TiMnInC (P63mc) / SevenNet-0 (machine-learned potential) / lowest optical phonon at the zone centre (negative if imaginary): 54.60 cm⁻¹
tetragonal Hf8Zn (#139) / PET-OMat-S (machine-learned potential) / lowest optical phonon at the zone centre (negative if imaginary): 75.62 cm⁻¹